Calculated properties

compound, space group, system, theory, remark, result
ordered Ge0.5Sn0.5, #51, -, r²SCAN, -, mean density of states in a window of roughly ±0.2 eV centred on E_F 0.063 states/eV per atom; Hill shear modulus 33.46 GPa; polycrystalline Young's modulus (Hill) 83.11 GPa; Poisson's ratio (Voigt–Reuss–Hill average) 0.242; calculated Vickers hardness (empirical relation) 5.052 GPa; aggregate compressional wave velocity V_P 4.225 km/s
NbAu, Pmma, -, HSE06, -, mean density of states in a window of roughly ±0.2 eV centred on E_F 0.558 states/eV per atom; average Fermi velocity 5.219 10⁵ m/s
Hf3Rh2Cu, #123, cell parameters taken from Hf3Co2Cu, HSE06, -, mean density of states in a window of roughly ±0.2 eV centred on E_F 0.558 states/eV per atom
Ti2Sn, #194, "+3% biaxial strain parallel to (0001), zero out-of-plane strain", LDA, -, "mean density of states in a window of roughly ±0.2 eV centred on E_F 0.673 states/eV per atom; elastic strain energy 29.13 meV per atom; average in-plane normal stress (+ tensile, − compressive) 9.004 GPa"
BaAgN2, #123, cell parameters taken from BaAgO2, HSE06, -, mean density of states in a window of roughly ±0.2 eV centred on E_F 0.836 states/eV per atom; average Fermi velocity 2.950 10⁵ m/s
Fe7Pt, Im-3m, on the lattice of Fe7Ni, WC, -, mean density of states in a window of roughly ±0.2 eV centred on E_F 0.850 states/eV per atom; spin polarization near E_F 5.13 %; largest single-site spin moment (m_max) 2.554 μB
AlSc2Zr, #123, cell parameters taken from MgSc2Zr, WC, -, mean density of states in a window of roughly ±0.2 eV centred on E_F 1.060 states/eV per atom; average Fermi velocity 2.376 10⁵ m/s
Y2Ni2GeSi, #187, -, HSE06, -, mean density of states in a window of roughly ±0.2 eV centred on E_F 0.496 states/eV per atom
RhCu7, #123, -, r²SCAN, -, mean density of states in a window of roughly ±0.2 eV centred on E_F 0.412 states/eV per atom
Zr8Pd, #139, -, SG4, -, mean density of states in a window of roughly ±0.2 eV centred on E_F 1.410 states/eV per atom
Ba2Zn2SiPb, P-6m2, -, vdW-DF, -, mean density of states in a window of roughly ±0.2 eV centred on E_F 0.241 states/eV per atom; Hill shear modulus 21.80 GPa; polycrystalline Young's modulus (Hill) 53.41 GPa; elastic stiffness c11 66.00 GPa; elastic stiffness c12 17.53 GPa; elastic stiffness c13 19.82 GPa
Ga2AlAsSb2, #119, -, r²SCAN, -, mean density of states in a window of roughly ±0.2 eV centred on E_F 0.347 states/eV per atom
NbMoSe3Te, #156, -, optB88-vdW, -, mean density of states in a window of roughly ±0.2 eV centred on E_F 0.529 states/eV per atom
Si2Te, Cmcm, -, r2SCAN+rVV10, -, mean density of states in a window of roughly ±0.2 eV centred on E_F 0.087 states/eV per atom
IrRhZnAl, #216, -, HSEsol+SOC, -, mean density of states in a window of roughly ±0.2 eV centred on E_F 0.189 states/eV per atom; average Fermi velocity 11.55 10⁵ m/s; Hill shear modulus 124.7 GPa; polycrystalline Young's modulus (Hill) 318.6 GPa; elastic stiffness c11 384.4 GPa; elastic stiffness c12 165.7 GPa
LaY2NO2, #164, cell parameters taken from LaSc2NO2, r²SCAN, "doubtful: the average over energy may be far from the value at the Fermi level itself, and can even change the other way", mean density of states in a window of roughly ±0.2 eV centred on E_F 0.211 states/eV per atom